Calculated properties

At the DFT (PBEsol) level, Mg4S3Te (Pm) shows a mean electron mass of 0.23 m_e. At the DFT (r2SCAN) level, AlZnInO4 (R3m) (on the lattice of ScZnInO4) shows a mean electron mass of 0.25 m_e. At the DFT (PBE) level, GeSi2N4 (#6) shows a mean electron mass of 0.40 m_e. According to DFT (PBEsol), Au2CdMnCl6 (#146) has a mean electron mass of 0.39 m_e. According to DFT (PBE), Ca3Zn2O5 (#166) has a mean electron mass of 0.35 m_e. According to AM05, Zn2SSe (#156) (+3% biaxial strain in the (0001) plane) has a mean electron mass of 0.13 m_e. At the DFT (PBEsol) level, rutile NiF2 (+0.8% biaxial strain in the (001) plane) shows a mean electron mass of 2.13 m_e. According to DFT (LDA), alpha-cristobalite GeO2 (P41212) has a mean electron mass of 0.44 m_e. At the DFT (PBE) level, PbGeMoO6 (P312) (remark: doubtful) shows a mean electron mass of 0.99 m_e. According to DFT (r2SCAN), MgCd3ZnTe5 (#8) (-2% biaxial strain in the (001) plane) has a mean electron mass of 0.12 m_e. According to rSCAN, HfSiC2 (#156) has a mean electron mass of 0.78 m_e. According to SCAN, In4YAl3N8 (#8) has a mean electron mass of 0.18 m_e. According to DFT (PBEsol), SrCaTi2O6 (I-42m) (-3% biaxial strain in the (001) plane) (remark: doubtful) has a mean electron mass of 0.91 m_e. According to DFT (PBE), CdZn2Te3 (#20) (+2.25% biaxial strain in the (100) plane, other dimensions held) has a mean electron mass of 0.06 m_e. At the DFT (LDA) level, 2H-WSe2 (+1% biaxial strain in the (0001) plane, other dimensions held) shows a mean electron mass of 0.46 m_e. According to WC, AlBN2 (#160) (+1% biaxial strain in the (0001) plane) has a mean electron mass of 0.41 m_e.